S-decorated O vacancy near the interface of amorphous La2O3 on amorphous SiO2, depth in a-La2O3 = 1.8 Å, relative to interface 1 | r²SCAN (remark: one site in one model; one charge is only metastable; the glass itself may hold the carrier; the defect moves or rebonds away from this site; includes a wider rearrangement of the stack; its depth differs with its charge; a broken-symmetry spin state; the same calculation in HSE06 missed its lab check) | E_t − E_v (0/-2), a-La2O3 4.03 eV